Crystal; Symmetry; Case; Theory; Result
zinc-blende gallium antimonide; F-43m; applied [001]–[110] shear of +1.2%; PET-MAD-S 1.6 (machine-learned potential); lowest Γ-point phonon frequency excluding acoustic modes (imaginary reported as negative) 220.6 1/cm
In5Au; P4/mmm; -; PBEsol; mean atomic volume 23.8 Å3/atom
Sn2Sc; Cmcm; -; PBEsol; average DOS within approximately ±0.2 eV of the Fermi level 0.479 states/eV per atom
CaOF; C2/m; -; N12; m_e* 1.62 m₀